DFT results

Ba4AgTa3O12 (Im-3m) | r2SCAN meta-GGA | average QTAIM charge of Ag 0.70 e | average QTAIM charge of Ba 1.61 e | average QTAIM charge of Ta 2.93 e | average QTAIM charge of O -1.33 e
orthorhombic Ti5Ge4 (Pnma, orthorhombic) | r2SCAN meta-GGA (remark: metallic, and in good metals electrons carry most of the heat) | PBEsol Wiedemann-Franz electronic thermal conductivity κel at 300 K 6.9 W/(m K) | K/G 1.61 | longitudinal acoustic velocity 6.44 km/s | shear wave velocity 3.75 km/s | average sound velocity 4.16 km/s | Debye temp. 492 K | glass limit of κ_lat 1.2 W/(m K)
Sc2ZrB6 (P6/mmm) | r2SCAN meta-GGA | unscreened intraband plasma energy 4.93 eV | smallest principal value of unscreened ħω_p 4.30 eV | energy of the lowest plasmon mode 1.51 eV | transparency window width above the plasmon energy 0.00 eV | solar-weighted absorptance of an optically thick sample 48 % | visible light transmittance of a 10 nm film 34 %
orthorhombic Pt2MgSc3 (Pmc2_1, orthorhombic) | r2SCAN meta-GGA | calculated energy band gap 0.00 eV
YSc2CBi (P4/mmm) | r2SCAN meta-GGA | maximum ρλ over the transport axes 13.9 ×10⁻¹⁶ Ω m²
monoclinic TmDy2Rb3O6 (C2/m, monoclinic) | r2SCAN meta-GGA | cell volume per atom 16.8 Å3/atom
tetragonal Al8IrSc2 (P4/mmm, tetragonal) | r2SCAN meta-GGA | imaginary part of the interband dielectric function at 0.5 eV 33 | imaginary part of the interband dielectric function at 0.75 eV 26 | imaginary part of the interband dielectric function at 1 eV 26 | imaginary part of the interband dielectric function at 1.25 eV 35 | imaginary part of the interband dielectric function at 1.5 eV 26 | imaginary part of the interband dielectric function at 2 eV 26
monoclinic PbPuH2F8 (C2/m, monoclinic) | r2SCAN meta-GGA | E_form -2.77 eV/atom